compound & space group & functional & result \\
\hline
orthorhombic TaTi$_3$Si$_4$ & Pmmm & PET-OMAD-S (machine-learned potential) & G$_{VRH}$ 49.55 GPa; Hill-averaged Young's modulus 133.1 GPa; Poisson's ratio from the Hill-averaged bulk and shear moduli 0.343 \\
cubic ordered SnTe$_{0.75}$Se$_{0.25}$ & Pm$\bar{3}$m & PET-MAD-S 1.6 (machine-learned potential) & G$_{VRH}$ 21.22 GPa; Hill-averaged Young's modulus 54.18 GPa; Poisson's ratio from the Hill-averaged bulk and shear moduli 0.276; longitudinal acoustic velocity (polycrystalline average) 3.328 km/s; S-wave velocity of the polycrystalline material 1.850 km/s; θ$_D$ from elastic constants 194.5 K \\
monoclinic ordered MgSe$_{0.5}$S$_{0.5}$ & Cm & PET-MAD-S 1.6 (machine-learned potential) & G$_{VRH}$ 18.33 GPa; Hill-averaged Young's modulus 49.23 GPa; enthalpy of mixing ΔH$_{mix}$ from the P63mc end members MgSe and MgS 2.529 meV/atom; Poisson's ratio from the Hill-averaged bulk and shear moduli 0.343; longitudinal acoustic velocity (polycrystalline average) 5.322 km/s; S-wave velocity of the polycrystalline material 2.602 km/s \\
Si5C2Ge3 & I-4m2 & PET-OMAD-S (machine-learned potential) & G$_{VRH}$ 62.90 GPa; Hill-averaged Young's modulus 158.9 GPa; elastic constant C$_{11}$ 197.0 GPa; elastic constant C$_{12}$ 55.12 GPa; elastic constant C$_{13}$ 77.99 GPa; elastic constant C$_{33}$ 192.5 GPa \\